According to r2SCAN on r2SCAN+rVV10 geometries, a freestanding (100)-oriented Hf<sub>0.5</sub>Zr<sub>0.5</sub>O<sub>2</sub> thin film 6 cation layers thick, cut from the ferroelectric orthorhombic Pca2_1 phase (polar axis c, Hf and Zr in alternate planes, 1×2 cell, bare, doped with 2 Y for Hf and 1 O vacancy per 51 Å² cell, dopants in the second cation layer at the face with the lower vacuum level before doping) (remark: not checked against measurements; the doped film is only metastable) has a dopant formation energy with bixbyite Y<sub>2</sub>O<sub>3</sub> as source and monoclinic HfO<sub>2</sub> as sink of 0.583 eV per Y and a doping-induced change in the vacuum-level step (face with the higher undoped vacuum level minus face with the lower) of 0.39 eV.

At the r2SCAN+rVV10 level, a free-standing (01-12) film of 8 cation layers cut from α (corundum, R-3c) Al2O3 (indexed on a 4.8 × 4.8 × 13.0 Å cell, 2×2 cell, bare, doped with 1 Y for Al per 97 Å² cell, dopants in the outermost cation layer) (remark: not checked against measurements) shows a solution energy (taking up bixbyite Y2O3 and giving off corundum) of -0.006 eV per Y and a change in vacuum-level discontinuity on dopant incorporation (surface near the dopants minus remote surface) of -0.96 eV.

According to r2SCAN+rVV10, a free-standing (101) film of 6 cation layers cut from tetragonal (P42/nmc) ZrO2 (indexed on a 3.6 × 3.6 × 5.2 Å cell, bare, doped with 2 Y for Zr and 1 O vacancy per 45 Å² cell, dopants in the middle layers) (remark: not checked against measurements; the doped film is only metastable) has a dopant formation energy with bixbyite Y<sub>2</sub>O<sub>3</sub> as source and monoclinic ZrO<sub>2</sub> as sink of -0.106 eV per Y and an abs. change in face-to-face E<sub>vac</sub> offset (doped vs. undoped) of 0.05 eV.

According to one-shot HSE06 on r2SCAN+rVV10 orbitals and geometries, a freestanding (001)-oriented HfO<sub>2</sub> thin film 6 cation layers thick, cut from the ferroelectric orthorhombic Pca2_1 phase (polar axis c, 1×2 cell, with 2 × (OH⁻ added on the positive face and H⁺ added on the negative face), doped with 1 Y for Hf and 1 interstitial H per 52 Å² cell, dopants in the outermost cation layer at the polarization's positive face) (remark: not checked against measurements) has a solution energy (taking up bixbyite Y2O3 and H2O and giving off monoclinic HfO2) of -1.125 eV per Y.